BiScTeO6 in No. 163 by r2SCAN+rVV10 => V/N 13 Å³/atom
(011)-oriented Y5In2O2 surface in No. 74 by r2SCAN+rVV10 => WF 3.3 eV
CaYNi2Ge2 in P-3m1, (0001) surface by r2SCAN (remark: on the Ca side of (0001), nearest to Ca and Ni) => kinetic barrier to dissociative adsorption of NH3 gas with the r2SCAN meta-GGA 0.13 eV, r2SCAN NH3* dissociation barrier 0.86 eV, r2SCAN transition-state energy for NH3 dissociation 0.13 eV
Sc5Ni2Ga5 in C2/m by r2SCAN => E_f -0.7 eV atom⁻¹